* LaLuAl2O6 (I-42m), +1% biaxial strain in the (001) plane: MACE-MPA-0 (machine-learned potential) volume 10.7 Å3/atom